{"formula": "Mn2WAl", "sg": "Fm-3m, no. 225", "xc": "r²SCAN", "CIELAB lightness": 74, "a*": 4, "b* (CIELAB color)": -2, "CIELAB chroma C*": 5}
{"formula": "Pt7Zn12", "sg": "Pbam, no. 55", "xc": "r²SCAN", "CIELAB lightness": 79, "a*": 3, "b* (CIELAB color)": 5, "CIELAB chroma C*": 6}
{"formula": "Pr3Sn", "sg": "Pm-3m", "xc": "r²SCAN", "CIELAB lightness": 81, "a*": 4, "b* (CIELAB color)": 7, "CIELAB chroma C*": 8}
{"formula": "Mg5In2", "sg": "Ibam", "xc": "r²SCAN", "CIELAB lightness": 91, "a*": 0.00, "b* (CIELAB color)": -2, "CIELAB chroma C*": 2}
{"formula": "CaSc3In4", "sg": "R-3m", "xc": "r²SCAN", "CIELAB lightness": 79, "a*": -2, "b* (CIELAB color)": -1, "CIELAB chroma C*": 2}
{"formula": "NbTe2 (niobium(IV) telluride)", "sg": "R3m, no. 160", "xc": "r²SCAN+rVV10", "CIELAB lightness": 69, "a*": -4, "b* (CIELAB color)": 3, "CIELAB chroma C*": 5}
{"formula": "La2Ir4Ga3Sn", "sg": "P-4m2, no. 115", "xc": "r²SCAN", "CIELAB lightness": 78, "a*": 1, "b* (CIELAB color)": 2, "CIELAB chroma C*": 2}
{"formula": "Y2Pt9Bi", "sg": "P4/mmm, no. 123", "xc": "r²SCAN", "CIELAB lightness": 79, "a*": 2, "b* (CIELAB color)": -5, "CIELAB chroma C*": 5}
{"formula": "SrMgN", "sg": "Cmcm", "xc": "r²SCAN+rVV10", "CIELAB lightness": 43, "a*": -17, "b* (CIELAB color)": -8, "CIELAB chroma C*": 19}
{"formula": "Y2Co2NiB6", "sg": "Cmmm, no. 65", "xc": "r²SCAN", "CIELAB lightness": 79, "a*": 3, "b* (CIELAB color)": 5, "CIELAB chroma C*": 5}
{"formula": "TiAl2", "sg": "I41/amd, no. 141", "xc": "r²SCAN", "CIELAB lightness": 78, "a*": -1, "b* (CIELAB color)": 5, "CIELAB chroma C*": 5}
{"formula": "In2GaTe4", "sg": "I-42m, no. 121", "xc": "r²SCAN+rVV10", "CIELAB lightness": 64, "a*": 2, "b* (CIELAB color)": -7, "CIELAB chroma C*": 8}
{"formula": "Y3GaC", "sg": "Pm-3m, no. 221", "xc": "r²SCAN", "CIELAB lightness": 73, "a*": 3, "b* (CIELAB color)": -7, "CIELAB chroma C*": 8}
{"formula": "Zr4Ir7Ga6", "sg": "Im-3m, no. 229", "xc": "r²SCAN", "CIELAB lightness": 79, "a*": 1, "b* (CIELAB color)": -4, "CIELAB chroma C*": 4}
{"formula": "Sc6PtAl5", "sg": "Cmmm, no. 65", "xc": "r²SCAN", "CIELAB lightness": 79, "a*": 0.00, "b* (CIELAB color)": 4, "CIELAB chroma C*": 4}
{"formula": "Mg2NiIn2", "sg": "I41/amd, no. 141", "xc": "r²SCAN", "CIELAB lightness": 86, "a*": 0.00, "b* (CIELAB color)": 0.00, "CIELAB chroma C*": 1}
{"formula": "MgPd12Ga3", "sg": "P4/mmm", "xc": "r²SCAN", "CIELAB lightness": 84, "a*": -3, "b* (CIELAB color)": 1, "CIELAB chroma C*": 3}
{"formula": "SrPd4GaSn2", "sg": "R-3m, no. 166", "xc": "r²SCAN", "CIELAB lightness": 80, "a*": 0.00, "b* (CIELAB color)": 14, "CIELAB chroma C*": 14}
{"formula": "ScTa2S6", "sg": "C2/m, no. 12", "xc": "r²SCAN+rVV10", "CIELAB lightness": 67, "a*": -3, "b* (CIELAB color)": 3, "CIELAB chroma C*": 5}
{"formula": "Y3RuAl3Sn2", "sg": "P-62m, no. 189", "xc": "r²SCAN", "CIELAB lightness": 73, "a*": 2, "b* (CIELAB color)": -5, "CIELAB chroma C*": 6}
{"formula": "Rh2Zn", "sg": "Cm", "xc": "r²SCAN", "CIELAB lightness": 87, "a*": 0.00, "b* (CIELAB color)": 3, "CIELAB chroma C*": 3}
{"formula": "Bi2SbAs3", "sg": "Pmmn, no. 59", "xc": "r²SCAN+rVV10", "CIELAB lightness": 96, "a*": 0.00, "b* (CIELAB color)": 0.00, "CIELAB chroma C*": 0.00}
{"formula": "Sr2AgZn4Si3", "sg": "P-4m2, no. 115", "xc": "r²SCAN", "CIELAB lightness": 75, "a*": -2, "b* (CIELAB color)": -5, "CIELAB chroma C*": 5}
{"formula": "Nb12PtZn3", "sg": "Pmmm, no. 47", "xc": "r²SCAN", "CIELAB lightness": 83, "a*": 1, "b* (CIELAB color)": 0.00, "CIELAB chroma C*": 1}
{"formula": "Y4SiCBi", "sg": "Cmcm, no. 63", "xc": "r²SCAN", "CIELAB lightness": 70, "a*": -2, "b* (CIELAB color)": 2, "CIELAB chroma C*": 2}
{"formula": "MoCoP2", "sg": "Pnma, no. 62", "xc": "r²SCAN", "CIELAB lightness": 75, "a*": -1, "b* (CIELAB color)": 1, "CIELAB chroma C*": 1}
{"formula": "Sc3Ir4Ga", "sg": "Pmmm, no. 47", "xc": "r²SCAN", "CIELAB lightness": 74, "a*": 2, "b* (CIELAB color)": 6, "CIELAB chroma C*": 6}
{"formula": "Nb3Fe2", "sg": "P4/mmm", "xc": "r²SCAN", "CIELAB lightness": 80, "a*": 1, "b* (CIELAB color)": 1, "CIELAB chroma C*": 1}
{"formula": "Ru2TaGe", "sg": "I4/mmm, no. 139", "xc": "r²SCAN", "CIELAB lightness": 76, "a*": -1, "b* (CIELAB color)": -4, "CIELAB chroma C*": 4}
{"formula": "ScNiRhZn", "sg": "F-43m", "xc": "r²SCAN", "CIELAB lightness": 77, "a*": 0.00, "b* (CIELAB color)": 9, "CIELAB chroma C*": 9}
{"formula": "CuSc5S4", "sg": "C2/m", "xc": "r²SCAN", "CIELAB lightness": 77, "a*": 0.00, "b* (CIELAB color)": 26, "CIELAB chroma C*": 26}
{"formula": "NiPdSn", "sg": "P21/m", "xc": "r²SCAN", "CIELAB lightness": 80, "a*": 0.00, "b* (CIELAB color)": 8, "CIELAB chroma C*": 8}